Computed values

1. NH2/NH-terminated β-Si3N4(0001) (6.0 NH2 nm⁻², 6.0 NH nm⁻²), band of the symmetric C-H stretch of CH3 bonded to C (6 modes per cell) at the reacting site after the step N-H* + Mo(NtBu)2(NMe2)2 → N-Mo(NtBu)2(NMe2)* + HNMe2, 1.5 nm² surface cell: r2SCAN+rVV10 (remark: such values missed their lab check in r2SCAN+rVV10; the product may have lower forms) harmonic wavenumber (intensity-weighted mean) 3010 cm-1, anharmonic wavenumber (Morse estimate) 2882 cm-1, harmonic wavenumber with D in place of H 2161 cm-1
2. P42/nmc-phase ZrO2 whose cation sites are 6.25% Nd and whose O sites are 1.56% vacant, the vacancies compensating the dopant, polar-phase (001) in-plane lattice, ε∥ = +2%, this phase in its lowest-energy epitaxial orientation, single quasirandom Zr30Nd2O63 supercell: r2SCAN+rVV10 (remark: this method missed its lab check; the tetragonal cell is distorted, and is tetragonal only on average) energy relative to the polar Pca21 film 4.5 meV per formula unit